DFT results

- niobium, -1.6% (110) biaxial strain: AM05 spectral reflectance at 589 nm 56.87 %, refractive index n (λ = 589 nm) 3.231, imaginary part of the refractive index at 589 nm 3.473, refractive index n (λ = 193 nm) 0.732, imaginary part of the refractive index at 193 nm 2.799 [measured: unstrained Nb (Im-3m): refractive index 2.26 (at 472 nm, bulk sample)]
- GaAl5P4As2 [Cm, #8], (001) plane strained biaxially by +2%, remaining dimensions unchanged: r2SCAN+rVV10 directionally averaged hole effective mass (harmonic mean) 0.355 m_0
- Rb2SiH5F [I4mm]: DFT-LDA electron effective mass m* 0.56 m_0
- zirconium monotelluride [Fm-3m, #225]: HSE06 hybrid DFT computed electronic band gap 0.00 eV
- boron monosulfide [P-3m1, #164]: PBEsol+D3 mean atomic volume 13.4 Å³ per atom
- RbMoTeO6 [P-31c, #163]: r2SCAN-L (remark: doubtful: it includes the strain energy of another functional's geometry) energy per atom referenced to the P312 atomic arrangement -0.019 meV/atom
- BaCu2Ga [R-3m]: vdW-DF-C09 E_f -0.21 eV atom⁻¹
- cesium fluorosilicate [Fm-3m, #225]: r2SCAN meta-GGA static εr 4.9
- Ga4AlP2As3 [Imm2], +2.4% biaxial strain in the (010) plane: GFN1-xTB (tight binding) mean atomic volume 23.8 Å³ per atom
- Na2ZrSeO6 [R-3], -2% biaxial strain in the (0001) plane: GGA-PBEsol mean atomic volume 10.8 Å³ per atom
- cadmium tin telluride CdSnTe2 [P4/mmm, #123]: DFT-LDA c13 21.43 GPa, c33 133.0 GPa, c44 16.14 GPa, VRH Poisson's ratio 0.296, polycrystalline P-wave velocity 3.647 km/s, S-wave velocity of the polycrystalline material 1.964 km/s
- Sn3C6Si5 [R3m, #160]: DFT-LDA (remark: doubtful: it includes the strain energy of another functional's geometry) E_f 0.79 eV atom⁻¹
- Co2Cu3 intermetallic [R-3m, #166]: PET-OMat-S (machine-learned potential) (remark: without LO-TO splitting) ω_max(Γ) 294 cm^-1
- lithium cadmium indium selenide LiCdInSe3 [Cm, #8]: HSEsol computed electronic band gap 1.89 eV
- Hf4AuCu2Ga intermetallic [R-3m, #166]: GGA-PBEsol bulk modulus B 144 GPa
- Ca2GeP2 [Cmc2_1, #36]: PET-OMat-S (machine-learned potential) E_f -0.81 eV atom⁻¹